Calculated properties

MACE-MPA-0 (machine-learned potential) gives iridium replacing ruthenium (Ir_Ru) in Al2 Ni1 Ru1 [P4/mmm, No. 123] (1 in every 8 substituted) a substitution energy E_sub of -0.62 eV. LAK predicts that Mo1 S1 Te1 [Pm, No. 6] has a density of states within about 0.4 eV of the Fermi energy of 0.286 states/eV per atom.